formula, case, method, remark, relaxation volume in charge state 0 [Å^3], strain derivative of the formation energy in charge state 0 under tensile biaxial strain in the (001) plane [meV/%], "strain derivative of the defect formation energy under uniaxial tension along [100], charge state 0 [meV/%]"
4H-SiC, "defect pair of a silicon-on-carbon antisite defect and an aluminum-for-silicon substitution, lowest-energy structure taken separately for each charge", r2SCAN, not checked against measurements, 17.2, -573, -229
m-HfO2, "defect pair of the hydrogen interstitial and an indium-for-hafnium substitution, lowest-energy structure taken separately for each charge", HSE06, not checked against measurements, 4.0, -82, -35